## dried amorphous SiO2, with strained, exposed Si and 1.4 free OH per nm², surface Si atom (bonded to 4 O, and to O of the adsorbate; 1.5 Å below the adsorbate-free surface's top heavy atom) beside intact adsorbed MeCHO, coverage 0.69 per nm²
r²SCAN+rVV10 results
remark: one small patch, and a learned potential made the glass; the surface is metastable, as it has a lower form; at best metastable, as a reacted form is lower
Si-O bond length (min): 1.69 angstrom
longest Si–O bond length: 1.74 angstrom
r(Si_surf–O_ads): 1.84 angstrom